bare, unpassivated (110) NiAl, surface Al atom (bonded to 8 Ni and 6 Al; 2.1 Å below the surface's top heavy atom; one of 8 alike)
functional: RPBE ΔSCF on r2SCAN+rVV10 geometries
remark: its lab check passed, but had no case like this; its calibration, in a metal, may not carry over
E_B(Al 2p3/2) (E_F = 0, calibrated to one experimental line): 72.33 eV

a-InGaZnO4 obtained at a quenching rate of 3 K ps⁻¹, Zn atom (bonded to 4 O; 2.81 Å from the defect) at interstitial H (charge -1; as a hydroxyl; nearest metals Ga at 2.4 Å, Zn at 2.5 Å, Ga at 2.5 Å, Zn at 2.7 Å and Zn at 2.8 Å)
functional: LAK on r2SCAN geometries
remark: such values missed their lab check; a learned potential made the glass; it may ionize in a larger cell; metals trap two of the electrons, and in HSE06 such forms are almost never as stable as charge +1; includes a lasting rearrangement of the glass
C_Q (e²qQ/h) of ⁶⁷Zn: -20.6 MHz